DFT results

reaction Ru(C6H6)(tmm)* → Ru(C6H6)* + tmm* on Ru(0001), tmm: trimethylenemethane
functional: harmonic transition-state theory on optB88-vdW//rev-vdW-DF2
remark: the same calculation in rev-vdW-DF2 missed its lab check on barriers; the path may rise further; only an estimate, as no saddle converged
log10 of the forward rate constant in s⁻¹ (200 °C): -6.8
log10 of the forward rate constant in s⁻¹ (300 °C): -3.5
log10 of the forward rate constant in s⁻¹ (400 °C): -1.2
log10 of the backward rate constant in s⁻¹ (300 °C, per site at unit coverages): -28.0
log10 of the reaction probability per collision from the gas (300 °C): -5.7

(0001) surface of β-Si3N4 with NH2 and NH coverages of 6.0 and 6.0 nm⁻², Cl atom (in ClHSi; bonded to Si) of the adsorbed product of the step N-SiH2Cl* + H → N-SiHCl* + H2 (earlier: SiH2Cl2 binds at N-H and loses Cl as HCl), coverage 0.67 per nm²
functional: r2SCAN ΔSCF on r2SCAN+rVV10 geometries
remark: not checked against measurements; the product may have lower forms
core-level Cl 2p3/2 binding-energy shift (relative to Cl bonded to Si in gaseous SiH2Cl2): -2.58 eV
initial-state part of the Cl 2p3/2 shift (relative to Cl bonded to Si in gaseous SiH2Cl2): -1.24 eV
final-state (screening) part of the Cl 2p3/2 shift (relative to Cl bonded to Si in gaseous SiH2Cl2): -1.34 eV

am-Al2O3 with a surface OH concentration of 7.2 per nm², C atom (bonded to 2 H, C and Ga; one of 3 alike) of intact adsorbed GaEt3, coverage 0.90 per nm²
functional: r2SCAN on r2SCAN+rVV10 geometries
remark: one small patch, and a learned potential made the glass; the surface is metastable, as it has a lower form
Bader charge of C (ground state): -0.32 e
Bader charge of C (with the core hole, counting its charge): -1.15 e
adsorbate's gain of Bader electrons with the core hole (which overstates the charge transfer): 0.10
range of the initial-state C 1s shifts over the like atoms (highest less lowest): 0.24 eV

zinc-blende CdS in F-43m, Zr on Cd's site
functional: hybrid DFT (HSE06)
distance from the Zr atom to its nearest neighbour, S (charge +2): 2.42 Å
displacement of the Zr atom from the lattice site (charge +2): 0.04 Å
distance from the Zr atom to its nearest neighbour, S (charge +1): 2.49 Å
displacement of the Zr atom from the lattice site (charge +1): 0.04 Å

Ge in Fd-3m, in compression along [111], other stresses relaxed
functional: DFT (r2SCAN)
distance between the Ge-Ge neighbours that the load stretches most (at 0% compressive strain): 2.460 Å
distance between the Ge-Ge neighbours that the load stretches most (at 0.8% compressive strain): 2.458 Å
distance between the Ge-Ge neighbours that the load stretches most (at 2% compressive strain): 2.455 Å
distance between the Ge-Ge neighbours that the load stretches most (at 4% compressive strain): 2.451 Å
distance between the Ge-Ge neighbours that the load stretches most (at 6% compressive strain): 2.448 Å
distance between the Ge-Ge neighbours that the load stretches most (at 8% compressive strain): 2.446 Å

ordered Hf0.5Zr0.5O2 in Pc, C dopant on an O site (CO), polar orthorhombic phase, Hf and Zr in alternate (001) planes, charge +2, at a 4-fold site of O, C1 symmetry
functional: DFT (r2SCAN)
mean distance from C to 2 O neighbours (for the defect's C): 1.485 Å
net spin moment: 0 μB

Ruddlesden-Popper Sr3Ti2O7 with 2 Ti replaced by Zr per 2 formula units, lowest arrangement found, stress-free, space group P21, the ideal Ruddlesden-Popper cell's axes a ≤ b
functional: DFT (LDA)
remark: the same calculation in PBEsol on the r2SCAN+rVV10 structure missed its lab check
optical permittivity along a: 4.89
optical permittivity along b: 4.89
optical permittivity along c: 4.77

a-SiBCN containing 8 at.% H (Si28B24N54C8H10 cell), reaction B-N + H2 → B-H + H-N of one molecule with one B-N bond, at the bond with the lowest transition state found
functional: r2SCAN+rVV10
remark: barely checked against measurements; the glass is a bond-switching model; this glass's gap and easiest reactions may be those of defects; probably about 0.2 eV too low, to judge by coupled cluster on molecules
activation barrier (from the molecule's lowest state beside the bond): 0.79 eV

a-InGaZnO4 at a low density of 4.75 g/cm³, O atom (bonded to 2 Ga and 1 Zn; 2.98 Å from the defect) at an O vacancy holding one H (charge -1; as H on metal; the missing O was bonded to 2 Ga and 1 Zn; nearest metals Zn at 1.7 Å, Ga at 1.7 Å, Ga at 2.9 Å, Ga at 3.5 Å and In at 3.8 Å)
functional: DFT (r2SCAN)
remark: not checked against measurements; a learned potential made the glass; metals trap two of the electrons, and in HSE06 such forms are almost never as stable as charge +1; without the cell's charged background, about 0.2 eV higher per unit of positive charge; with the core hole its sign may differ
initial-state O 1s binding-energy shift (relative to its element's mean in the defect-free film): 0.16 eV
initial-state O 1s binding-energy shift (relative to the same atom without the defect): -0.05 eV

the reaction cyclo[CH2CH2CH2CH2CH2CH2]* → cyclo[CH2CH2CH2CH2CH2CH]* + H* on Rh(111)
functional: harmonic transition-state theory on RPBE//rev-vdW-DF2
remark: the reactant is unbound in this method, so this means little
log10 of the forward rate constant in s⁻¹ (200 °C): 4.4
log10 of the forward rate constant in s⁻¹ (300 °C): 5.9
log10 of the forward rate constant in s⁻¹ (400 °C): 6.9

Ta2C in P-3m1, interstitial H diffusion, no tunneling, in the fastest direction, within the (001) plane
functional: r2SCAN+rVV10 + harmonic transition-state theory on rescaled r2SCAN geometries and vibrations
remark: not checked against measurements
log10 of the diffusivity in m²/s (100 °C): -12.6
log10 of the diffusivity in m²/s (400 °C): -9.8
log10 of the diffusivity in m²/s (800 °C): -8.5
activation energy of diffusion (Arrhenius slope at 400 °C): 0.47 eV
log10 of the diffusion prefactor D0 in m²/s (400 °C): -6.3

am-SiO2 with a surface OH concentration of 4.1 per nm², O atom (bonded to C and Hf; one of 3 alike) of intact adsorbed Hf(OMe)4, coverage 0.69 per nm²
functional: PBEsol ΔSCF on r2SCAN+rVV10 geometries
remark: not checked against measurements; one small patch, and a learned potential made the glass; the surface is metastable, as it has a lower form
core-level O 1s binding-energy shift (relative to O bonded to C and Hf in gaseous Hf(OMe)4): -0.15 eV